Crystal; Space group; Case; Method; Remark; Quadrupole coupling eQVzz/h of ⁹⁵Mo [MHz]
3C-SiC; F-43m; point defect Mo_Si, 3C polytype, charge +1, spin 1/2, about D2d symmetry, nucleus: Mo with 4 C at 1.98 Å, part of the defect and with the most spin; r2SCAN on HSE06 geometries; not checked against measurements; -4.93